Calculated properties

a-InZnO (In:Zn = 5:1), O atom (bonded to 3 In and 1 Zn; 3.69 Å from the defect) at interstitial H (charge -1; as H on metal; nearest metals In at 1.8 Å, In at 1.9 Å, In at 3.0 Å, In at 3.5 Å and Zn at 3.6 Å); HSE06 on r2SCAN geometries (remark: such values missed their lab check; a learned potential made the glass; usually not the lowest form at this charge); ¹⁷O C_Q -2.00 MHz
a-In–Ga–Zn–O with cation ratio In:Ga:Zn = 4:1:1, O atom (bonded to 2 In, 1 Ga and 1 Zn; 3.49 Å from the defect) at an O vacancy (charge 0; the missing O was bonded to 2 In, 1 Ga and 1 Zn; nearest metals Zn at 1.7 Å, Ga at 2.0 Å, In at 2.4 Å, In at 2.6 Å and Ga at 3.2 Å); HSE06 on r2SCAN geometries (remark: such values missed their lab check; a learned potential made the glass); ¹⁷O C_Q 2.56 MHz
a-InGaO (In:Ga = 1:5), O atom (bonded to 3 Ga; 2.96 Å from the defect) at interstitial H (charge -1; as H on metal; nearest metals Ga at 1.6 Å, In at 2.3 Å, Ga at 3.0 Å, In at 3.1 Å and Ga at 3.2 Å); r²SCAN (remark: such values missed their lab check; a learned potential made the glass; usually not the lowest form at this charge); ¹⁷O C_Q 5.26 MHz; EFG asymmetry parameter η 0.16
amorphous In-Ga-Zn oxide (In:Ga:Zn = 1:1:2), O atom (bonded to 1 Ga and 3 Zn; 2.99 Å from the defect) at an O vacancy holding two H (charge +2; as one H on metal and a hydroxyl; the missing O was bonded to 2 In and 2 Zn; nearest metals Zn at 1.9 Å, In at 2.2 Å, In at 2.5 Å, Zn at 2.6 Å and Ga at 3.3 Å); HSE06 on r2SCAN geometries (remark: such values missed their lab check; a learned potential made the glass); ¹⁷O C_Q 4.26 MHz
amorphous In-Ga oxide (In:Ga = 2:1), O atom (bonded to 1 In and 2 Ga; 2.50 Å from the defect) at an O vacancy with one H 4.1 Å away (charge -1; as H on metal; the missing O was bonded to 1 In and 2 Ga; the metals nearest to the vacant site are In at 1.6 Å, In at 1.6 Å, In at 2.9 Å, In at 3.2 Å and Ga at 3.5 Å); r²SCAN (remark: such values missed their lab check; a learned potential made the glass; metals trap two of the electrons, and in HSE06 such forms are almost never as stable as charge +1); ¹⁷O C_Q 5.99 MHz; EFG asymmetry parameter η 0.18
amorphous In-Ga-Zn oxide (In:Ga:Zn = 3:1:1), O atom (bonded to 2 In, 1 Ga and 1 Zn at 1.80 to 2.26 Å), defect-free, quenched sample 5; r2SCAN with semicore states (remark: such values missed their lab check; a learned potential made the glass); ¹⁷O C_Q -2.24 MHz
amorphous In-Ga-Zn oxide (In:Ga:Zn = 2:1:1), O atom (bonded to 2 In and 2 Zn; 3.29 Å from the defect) at an O vacancy with one H 2.6 Å away (charge -1; as H on metal; the missing O was bonded to 2 In and 2 Zn; the metals nearest to the vacant site are Zn at 1.6 Å, In at 1.9 Å, In at 2.1 Å, Zn at 2.5 Å and Zn at 3.5 Å); HSE06 on r2SCAN geometries (remark: such values missed their lab check; a learned potential made the glass; metals trap two of the electrons, and in HSE06 such forms are almost never as stable as charge +1); ¹⁷O C_Q 1.39 MHz
a-In–Ga–Zn–O with cation ratio In:Ga:Zn = 2:1:3, O atom (bonded to 1 In and 3 Zn; 3.71 Å from the defect) at interstitial H (charge -1; as H on metal; nearest metals Zn at 1.9 Å, In at 1.9 Å, Zn at 2.1 Å, Zn at 2.2 Å and In at 3.4 Å); HSE06 on r2SCAN geometries (remark: such values missed their lab check; a learned potential made the glass; usually not the lowest form at this charge; includes a lasting rearrangement of the glass; the sign means little, as η is near 1); ¹⁷O C_Q -1.75 MHz
amorphous Ga-Zn oxide (Ga:Zn = 1:2), O atom (bonded to 4 Zn; 3.38 Å from the defect) at an O vacancy (charge 0; the missing O was bonded to 4 Zn; nearest metals Zn at 1.5 Å, Zn at 1.6 Å, Zn at 1.9 Å, Zn at 2.2 Å and Zn at 3.1 Å); r²SCAN (remark: such values missed their lab check; a learned potential made the glass); ¹⁷O C_Q -2.73 MHz; EFG asymmetry parameter η 0.41
amorphous In-Zn oxide (In:Zn = 1:5), O atom (bonded to 4 Zn at 1.92 to 2.03 Å) (the lower in coupling of 2 such), defect-free, quenched sample 3; r2SCAN with semicore states (remark: such values missed their lab check; a learned potential made the glass; the sign means little, as η is near 1); ¹⁷O C_Q -1.63 MHz
a-In–Ga–Zn–O with cation ratio In:Ga:Zn = 5:1:3, O atom (bonded to 3 In and 1 Zn; 3.24 Å from the defect) at an O vacancy (charge +2; the missing O was bonded to 2 In and 2 Zn; nearest metals Zn at 2.4 Å, In at 2.6 Å, Zn at 2.6 Å, In at 2.7 Å and In at 3.3 Å); LAK on r2SCAN geometries (remark: such values missed their lab check; a learned potential made the glass; includes a lasting rearrangement of the glass); ¹⁷O C_Q 1.46 MHz
a-In–Ga–Zn–O with cation ratio In:Ga:Zn = 1:1:4, O atom (neighbours Ga at 1.91 Å (which has 4 O), Ga at 1.98 Å (4 O), Zn at 2.03 Å (4 O), In at 2.29 Å (5 O); 3.05 Å from the defect) at an O vacancy (charge +2; the missing O was bonded to 2 In and 2 Zn; nearest metals Zn at 2.2 Å, Zn at 2.2 Å, Ga at 2.7 Å, In at 2.8 Å and In at 2.9 Å); LAK on r2SCAN geometries (remark: such values missed their lab check; a learned potential made the glass; the sign means little, as η is near 1); ¹⁷O C_Q -2.14 MHz; EFG asymmetry parameter η 0.97
amorphous In-Ga oxide (In:Ga = 3:1), O atom (bonded to 3 In and 1 Ga; 3.44 Å from the defect) at interstitial H (charge -1; as a hydroxyl; nearest metals Ga at 2.7 Å, Ga at 2.7 Å, In at 2.8 Å, In at 2.8 Å and Ga at 3.2 Å); LAK on r2SCAN geometries (remark: such values missed their lab check; a learned potential made the glass; metals trap two of the electrons, and in HSE06 such forms are almost never as stable as charge +1; includes a lasting rearrangement of the glass); ¹⁷O C_Q 2.45 MHz
a-InZnO (In:Zn = 2:1), O atom (bonded to 3 In; to 3 In and 1 Zn without the defect; 2.61 Å from the defect) at an O vacancy holding two H (charge +2; as one H on metal and a hydroxyl; the missing O was bonded to 4 In; nearest metals In at 2.1 Å, In at 2.3 Å, In at 2.3 Å, In at 2.7 Å and Zn at 3.7 Å); LAK on r2SCAN geometries (remark: such values missed their lab check; a learned potential made the glass); ¹⁷O C_Q 4.35 MHz
amorphous In-Ga oxide (In:Ga = 1:1), O atom (bonded to 4 In; 3.97 Å from the defect) at interstitial H (charge -1; as H on metal; nearest metals In at 1.8 Å, Ga at 2.9 Å, Ga at 3.0 Å, Ga at 3.2 Å and Ga at 3.3 Å); HSE06 on r2SCAN geometries (remark: such values missed their lab check; a learned potential made the glass; usually not the lowest form at this charge); ¹⁷O C_Q 0.64 MHz
amorphous Ga-Zn oxide (Ga:Zn = 2:1), O atom (bonded to 2 Ga and 1 Zn at 1.82 to 1.97 Å) (the lower in coupling of 2 such), defect-free, quenched sample 8; LAK on r2SCAN geometries (remark: such values missed their lab check; a learned potential made the glass); ¹⁷O C_Q 4.77 MHz
amorphous Ga-Zn oxide (Ga:Zn = 5:1), O atom (bonded to 2 Ga and 1 Zn at 1.84 to 1.97 Å), defect-free, quenched sample 5; LAK on r2SCAN geometries (remark: such values missed their lab check; a learned potential made the glass); ¹⁷O C_Q 5.19 MHz
amorphous In-Ga-Zn oxide (In:Ga:Zn = 1:4:1), O atom (bonded to 2 Ga and 1 Zn; to 2 Ga without the defect; 3.93 Å from the defect) at an O vacancy with one H 2.5 Å away (charge +1; as H on metal; the missing O was bonded to 3 Ga; the metals nearest to the vacant site are Ga at 1.8 Å, Ga at 2.2 Å, Ga at 2.3 Å, Zn at 2.8 Å and Ga at 3.1 Å); LAK on r2SCAN geometries (remark: such values missed their lab check; a learned potential made the glass); ¹⁷O C_Q -4.42 MHz
amorphous In-Zn oxide (In:Zn = 1:2), O atom (bonded to 2 In and 2 Zn; 3.09 Å from the defect) at an O vacancy holding one H (charge -1; as H on metal; the missing O was bonded to 2 In and 2 Zn; nearest metals In at 1.9 Å, Zn at 2.1 Å, Zn at 2.1 Å, In at 2.2 Å and Zn at 3.5 Å); r²SCAN (remark: such values missed their lab check; a learned potential made the glass; it may ionize in a larger cell; metals trap two of the electrons, and in HSE06 such forms are almost never as stable as charge +1); ¹⁷O C_Q -3.69 MHz; EFG asymmetry parameter η 0.48
a-In–Ga–Zn–O with cation ratio In:Ga:Zn = 2:3:1, O atom (bonded to 2 In and 2 Ga at 1.94 to 2.33 Å), non-defective cell, melt-quench realization 4; LAK on r2SCAN geometries (remark: such values missed their lab check; a learned potential made the glass); ¹⁷O C_Q 2.18 MHz
amorphous In-Ga-Zn oxide (In:Ga:Zn = 10:1:1), O atom (bonded to 3 In at 2.04 to 2.12 Å), defect-free, quenched sample 6; r2SCAN with semicore states (remark: such values missed their lab check; a learned potential made the glass); ¹⁷O C_Q 5.46 MHz
a-InZnO (In:Zn = 1:3), O atom (bonded to 2 In and 2 Zn at 2.04 to 2.17 Å), non-defective cell, melt-quench realization 5; LAK on r2SCAN geometries (remark: such values missed their lab check; a learned potential made the glass; the sign means little, as η is near 1); ¹⁷O C_Q 2.40 MHz
glassy Ga2O3, O atom (bonded to 4 Ga; 3.75 Å from the defect) at an O vacancy holding two H (charge +2; as one H on metal and a hydroxyl; the missing O was bonded to 3 Ga; nearest metals Ga at 1.7 Å, Ga at 2.1 Å, Ga at 2.9 Å, Ga at 3.3 Å and Ga at 3.4 Å); LAK on r2SCAN geometries (remark: such values missed their lab check; a learned potential made the glass; the sign means little, as η is near 1); ¹⁷O C_Q -2.49 MHz
a-In–Ga–Zn–O with cation ratio In:Ga:Zn = 1:3:2, O atom (bonded to 2 Ga and 1 Zn at 1.80 to 2.00 Å), non-defective cell, melt-quench realization 6; r2SCAN with semicore states (remark: such values missed their lab check; a learned potential made the glass; the sign means little, as η is near 1); ¹⁷O C_Q 5.48 MHz